Calculated properties

r2SCAN gives LaAgO2 in R-3m an electronic permittivity by r2SCAN of 5.21.
r2SCAN+D4 gives hexagonal gallium(III) arsenide in No. 180 an energy of formation of -0.24 eV/atom. Measurements on GaAs (F-43m) find a formation enthalpy of -17 kcal/mol, or -0.369 eV/atom (298 K).